{"compound": "Mg4ZrN4", "space_group": "P-43m", "system": "+1.5% biaxial strain in the (001) plane, other dimensions held", "method": "PBE", "static dielectric constant κ": 13}
{"compound": "CaF2", "space_group": "Fm-3m", "system": "+2% uniaxial strain along [001]", "method": "PBEsol", "static dielectric constant κ": 8, "experiment": "unstrained CaF2 (fluorite, Fm-3m): static permittivity 6.7 (293 K)"}
{"compound": "hexagonal WMoS2Se2", "space_group": "P-6m2", "system": "(0001)-plane biaxial strain: -4.5%", "method": "PBE+D3(BJ)", "static dielectric constant κ": 14}
{"compound": "SnCl4", "space_group": "P2/c", "method": "PBE+D3(BJ)", "static dielectric constant κ": 8}
{"compound": "cubic ZrCoBi", "space_group": "F-43m", "method": "PBEsol", "static dielectric constant κ": 29}
{"compound": "tetragonal lutetium oxyiodide", "space_group": "P4/nmm", "system": "(001)-plane biaxial strain: -1%", "method": "PBE+D3(BJ)", "static dielectric constant κ": 14}
{"compound": "trigonal ordered Mg0.5Cd0.5Se", "space_group": "P3m1", "method": "LDA", "remark": "doubtful", "static dielectric constant κ": 9}
{"compound": "Sc3Al5N8", "space_group": "Pm", "method": "r²SCAN", "static dielectric constant κ": 10}